Computed values

r²SCAN predicts that Pt3Ir2Rh4 (space group C2/m, monoclinic) has a volume of 14.3 Å³ per atom.